formula; case; method; remark; result
amorphous SiO2 with 4.1×10¹⁴ OH/cm²; "reaction O-Si(nPr)Cl2* + H2O → O-Si(nPr)Cl(OH)* + HCl (co-reactant's ligand exchange; following O-H* + Si(nPr)Cl3 → O-Si(nPr)Cl2* + HCl; the grafted Si is bonded to one O of the surface), 1.45 nm² surface cell"; RPBE//r2SCAN+rVV10; "not checked against measurements; one patch of a glass that a learned potential made"; "adsorption energy before reaction, E(adsorbed) − E(separated) -0.06 eV; net reaction energy including product desorption, from separated reactants to separated products -0.06 eV; energy change from separated reactants to products still adsorbed on the surface -0.03 eV; desorption energy of the volatile product -0.03 eV"
the reaction CH2OH* → CH2* + OH* on Si-terminated C49-TiSi2(021) (axes a < c < b); -; optB88-vdW//rev-vdW-DF2; "the same calculation in rev-vdW-DF2 missed its lab check; the surface itself rearranges"; activation energy (Ea) relative to the adsorbed reactant state 0.84 eV